According to ωB97M-V//ωB97X-D3(BJ), the gas-phase dissociative ionization e⁻ + InH2Me → InH2 + CH3⁺ + 2 e⁻ (remark: not checked against measurements) has a thermochemical threshold energy at 0 K of 12.49 eV.
At the PBE0-D3(BJ)//ωB97X-D3(BJ) level, the capture of a free electron by vapor-phase As(NH$_{2}$)$_{3}$ with dissociation to As(NH$_{2}$)$_{2}$⁻ + NH$_{2}$ (remark: not checked against measurements) shows a thermochemical threshold energy at 0 K of 2.38 eV.
At the PBE0-D3(BJ)//ωB97X-D3(BJ) level, the EI fragmentation CaO + e⁻ → O⁺ + Ca + 2e⁻ in the gas phase (remark: not checked against measurements) shows a thermochemical threshold energy at 0 K of 17.90 eV.
At the ωB97M-V//ωB97X-D3(BJ) level, the gas-phase EI fragmentation AsHCl$_{2}$ + e⁻ → [AsCl$_{2}$]⁺ + H + 2e⁻ (remark: not checked against measurements) shows a thermochemical threshold energy at 0 K of 11.34 eV.